Calculated properties

Compound, Symmetry, Case, Theory, Maximum host-atom displacement Δr_max [Å]
hexagonal WN, "P-6m2, no. 187", "neutral point defect C_i, simulation box of 36 atoms", r²SCAN, 0.675